DFT results

- 4H-SiC, Sc substitutional on Si complexed with a Mg substitutional on Si (ScSi–MgSi), 4H polytype, charge -1, spin 1, on the hexagonal site of Si and the quasi-cubic site of Si, about C1 symmetry, nucleus: Si with 4 C at 1.80 to 1.89 Å, 1.8 Å from the atom with the most spin: HSE (remark: the ground state is unsure; the isotropic part lacks core polarization) ²⁹Si Fermi contact term 14.7 MHz, ²⁹Si anisotropic HFCC A_aniso (A∥ = A_iso + 2A_aniso) 0.23 MHz
- diamond cubic Si, vanadium interstitial complexed with a substitutional Au dopant, charge +2, spin 1, about C2v symmetry, nucleus: Si with 4 Si at 2.35 to 2.41 Å and 1 V at 2.75 Å, 2.75 Å from the atom with the most spin: DD-PBE0 on HSE06 geometries (remark: the isotropic part lacks core polarization) ²⁹Si Fermi contact term 0.03 MHz, ²⁹Si anisotropic HFCC A_aniso (A∥ = A_iso + 2A_aniso) -5.01 MHz